Computed values

bare CoSi2(111), ending in a Si-Co-Si trilayer versus amorphous SiO2 with 4.1 OH per nm², initial uptake of RuO4 with no inhibitor, precursor partial pressure 10 Pa / transition-state theory on rev-vdW-DF2//r2SCAN+rVV10 (no better than guessing on published processes) (remark: this method missed its lab check on sticking probabilities; first steps on ideal surfaces, not a film's selectivity; one patch of a glass that a learned potential made; the limits are for a further step that takes 1 s or no time; the slab has a lower form; this approach missed its lab check on selectivity; uptake on CoSi2(111) may be too high) / lower bound on log₁₀(r_CoSi2(111)/r_SiO2) at 150 °C: 12.2 / lower bound on log₁₀(r_CoSi2(111)/r_SiO2) at 250 °C: 10.7 / lower bound on log₁₀(r_CoSi2(111)/r_SiO2) at 350 °C: 9.6 / upper limit of the common logarithm of the ratio of the uptake rate on the (111) surface of CoSi2 to that on SiO2 at 150 °C: 24.7 / upper limit of the common logarithm of the ratio of the uptake rate on the (111) surface of CoSi2 to that on SiO2 at 250 °C: 23.1 / upper limit of the common logarithm of the ratio of the uptake rate on the (111) surface of CoSi2 to that on SiO2 at 350 °C: 21.9